Simulation summary

We ran ωB97M-V/SMD//B3LYP-D4 on the first intermediate in the aqueous cleavage of the Ge-Ge bond of Ge(GeH3)(OH)F-GeH3 (a cluster model of germanium) by HF2⁻ (3 further explicit waters, etchant at 1 mol/L, associative path; at this point: adduct) and found that its Ge–Ge(leaving group) Wiberg bond index is 0.93, its IAO net charge q(Ge) of the central atom is 0.99 e and its leaving Ge atom charge (IAO) is 0.26 e.
When the first intermediate in the aqueous cleavage of the Ge-Ge bond of Ge(GeH3)2(OH)-GeH3 (a cluster model of germanium) by NH2O⁻ (3 further explicit waters, etchant at 1 mol/L, associative path; at this point: adduct) is calculated with ωB97M-V/SMD//B3LYP-D4, the Ge–Ge(leaving group) Wiberg bond index is 0.95, the IAO net charge q(Ge) of the central atom is 0.47 e and the leaving Ge atom charge (IAO) is 0.25 e.
When the first intermediate in the aqueous cleavage of the Ge-Ge bond of Ge(GeH3)(OH)2-GeH3 (a cluster model of germanium) by F⁻ (1 further explicit water, etchant at 1 mol/L, associative path; at this point: adduct) is calculated with ωB97M-V/SMD//B3LYP-D4, the Ge–Ge(leaving group) Wiberg bond index is 0.91, the IAO net charge q(Ge) of the central atom is 0.99 e, the leaving Ge atom charge (IAO) is 0.21 e and the new-bond Ge–F Wiberg index is 0.33.